tetragonal HfTa2W3C6 (P4mm), lattice fixed to that of HfTa2Nb3C6 by SCAN -> DOS near EF (about ±0.4 eV) 0.406 states/eV per atom
cubic Co3NiSi8 (Pm-3m), +3% biaxial strain parallel to (110) by DFT (PBEsol) -> DOS near EF (about ±0.4 eV) 0.309 states/eV per atom, E(ε) − E(0) 21.43 meV atom⁻¹, half-trace of the in-plane stress tensor (compression negative) 8.164 GPa
orthorhombic CaNiOS (Cmc2_1) by r2SCAN+rVV10 -> DOS near EF (about ±0.4 eV) 0.786 states/eV per atom
trigonal Ti4SnS5Se5 (P3m1) by DFT (r2SCAN) -> DOS near EF (about ±0.4 eV) 0.263 states/eV per atom
orthorhombic YAuAgGa (Imm2) by hybrid DFT (HSE06) -> DOS near EF (about ±0.4 eV) 0.296 states/eV per atom
hexagonal WN (P-6m2) by TPSS -> DOS near EF (about ±0.4 eV) 0.529 states/eV per atom
cubic HgAl2 (Fm-3m) by DFT (r2SCAN) -> DOS near EF (about ±0.4 eV) 0.232 states/eV per atom
orthorhombic YMnNiGe2 (F222) by hybrid DFT (HSE06) -> DOS near EF (about ±0.4 eV) 0.243 states/eV per atom, electron spin polarization in an energy window around EF 2.36 %, maximum local spin moment 4.051 Bohr magnetons
orthorhombic Nb2VAu2 (Fmmm) by DFT-LDA -> DOS near EF (about ±0.4 eV) 0.743 states/eV per atom
orthorhombic VSe2 (Pnma) by DFT (PBEsol) -> DOS near EF (about ±0.4 eV) 0.551 states/eV per atom, electron spin polarization in an energy window around EF 44.96 %, maximum local spin moment 1.055 Bohr magnetons
monoclinic CaInSn4 (C2/m) by DFT (PBEsol) -> DOS near EF (about ±0.4 eV) 0.461 states/eV per atom, Γ-point frequency of the computational cell's topmost phonon branch 178.3 cm⁻¹
orthorhombic YLuOs4Si4 (Cmmm) by DFT (PBEsol) -> DOS near EF (about ±0.4 eV) 0.566 states/eV per atom, enthalpy of mixing ΔH_mix from the I4/mmm end members YOs2Si2 and LuOs2Si2 0.748 meV atom⁻¹, Voigt–Reuss–Hill shear modulus 86.99 GPa, Young's modulus (Voigt–Reuss–Hill average) 226.0 GPa, Γ-point frequency of the computational cell's topmost phonon branch 454.6 cm⁻¹, νH 0.299